At the r2SCAN meta-GGA level, an O atom (neighbours Zn at 1.88 Å (which has 3 O), Zn at 2.01 Å (4 O), Zn at 2.02 Å (4 O), Zn at 2.10 Å (4 O); 2.3 Å from the defect) at an O vacancy with one H 4.0 Å away (charge 0; as H on metal; the missing O was bonded to 4 Zn; the metals nearest to the vacant site are Zn at 1.7 Å, Zn at 1.9 Å, Zn at 2.0 Å, In at 2.5 Å and Zn at 3.2 Å) in amorphous InGaZnO_x (In/Ga/Zn molar ratio 5/1/6) (remark: not checked against measurements; a learned potential made the glass; it may ionize in a larger cell; this form is never the stable one in HSE06) shows a ¹⁷O Fermi contact term of -29.5 MHz, a smallest-magnitude principal component of the oxygen-17 hyperfine interaction of -17.9 MHz, a ¹⁷O hyperfine tensor eigenvalue of second-largest magnitude of -18.4 MHz and a ¹⁷O hyperfine tensor eigenvalue of greatest magnitude of -52.2 MHz.

According to HSE06 on r²SCAN geometries, an O atom (neighbours Ga at 1.83 Å (which has 4 O), In at 2.03 Å (4 O), In at 2.14 Å (6 O); 4.2 Å from the defect) at an O vacancy holding one H (charge 0; as H on metal; the missing O was bonded to 1 In and 2 Zn; nearest metals Zn at 1.7 Å, Zn at 2.0 Å, In at 2.3 Å, Zn at 3.0 Å and Zn at 3.1 Å) in amorphous In-Ga-Zn oxide (In:Ga:Zn = 1:1:2) (remark: not checked against measurements; a learned potential made the glass; this form is never the stable one in HSE06) has a ¹⁷O Fermi contact term of -37.3 MHz, a smallest-magnitude principal component of the oxygen-17 hyperfine interaction of -25.6 MHz, a ¹⁷O hyperfine tensor eigenvalue of second-largest magnitude of -26.0 MHz and a ¹⁷O hyperfine tensor eigenvalue of greatest magnitude of -60.4 MHz.